Simulation summary

| Formula | Functional | Maximum principal index of refraction at λ = 450 nm |
|---|---|---|
| anatase titanium dioxide | r2SCAN with the gap of HSE06, with independent particles | 2.49 |